First-principles data

A $\mathrm{Mo_{V}}$ center in VSiSb (P4/nmm) (1-in-8 replacement) was studied in r2SCAN meta-GGA, where its unit-cell parameter a equals 3.553 Å, its lattice constant c equals 7.809 Å, its ⟨d⟩ from the doped site to its 9 NNs equals 2.724 Å and its relative variation of the volume per atom equals 0.635 %.
Cu$_{2}$SiSe$_{4}$(101) surface (I-42m) (9.5-Å-thick slab) was studied in r²SCAN+SOC (remark: doubtful: it includes the strain energy of another functional's geometry), where its E$_{surf}$ equals 0.32 J/m2.